Compound, Symmetry, Case, Functional, Result, measured
SrSi4O9, "C2, No. 5", -, HSE, net magnetic moment 0.00 μB/atom, -
stannite Ag2CdGeSe4, "I-42m, No. 121", -, HSEsol, calculated band gap 0.81 eV, -
AgHg, "P4/nmm, No. 129", -, GGA-PBEsol, calculated band gap 0.00 eV, -
MnTiN2, "Pna21, No. 33", -, r²SCAN, largest atomic moment 3.72 μB; magnetisation 0.00 T; lead of parallel spins over the best other order -197.1 meV per magnetic atom, -
spinel HgIn2S4, -, -, HSE, calculated band gap 1.42 eV, "band gap 2.0 eV (spinel, 300 K, direct, optical)"
In2AlP3, "Imm2, No. 44", -, "HSE06 with spin-orbit coupling where it matters, averaged at 300 K, over all directions", mean hole mass in HSE06 0.46 mₑ, -
B1 PbS, -, -, rev-vdW-DF2, formation energy -0.60 eV/atom, "formation enthalpy -100 kJ/mol, or -0.518 eV/atom (298 K)"
LiNi2Al, "Fm-3m, No. 225", -, r²SCAN, formation energy -0.37 eV/atom, -
AcMgSi, P4/nmm, -, r²SCAN, shear modulus 40 GPa; Young's modulus 97 GPa, -
Cu2InAlTe4, "I-4, No. 82", -, HSE, calculated band gap 1.56 eV, -
SrTh2BiSb2, "P-3m1, No. 164", -, r2SCAN+rVV10, mean energy of a set of vacancies 2.35 eV, -
Ag4AuGa3(SO4)8, "C2/m, No. 12", -, r²SCAN, volume 12.6 Å³/atom, -
Ga20Sn4TeO40, C2/m, -, r2SCANh, calculated band gap 2.30 eV, -
PbY5Al12N18, "Pm, No. 6", spin-paired calculation, r2SCANh, volume 12.4 Å³/atom, -
CsLiB2C14, "P2/m, No. 10", -, r²SCAN, formation energy -0.13 eV/atom, -
Sn2As, "R-3m, No. 166", -, "a learned potential, on slabs that it relaxed and DFT didn't", "mean surface energy of the equilibrium shape, from slabs that a learned potential relaxed and DFT didn't 0.56 J/m²; share of the equilibrium shape on its main form of face, from slabs that a learned potential relaxed and DFT didn't 28 %; flatness of the equilibrium shape, from slabs that a learned potential relaxed and DFT didn't 1.02; elongation of the equilibrium shape, from slabs that a learned potential relaxed and DFT didn't 1; sphericity of the equilibrium shape, from slabs that a learned potential relaxed and DFT didn't 0.96", -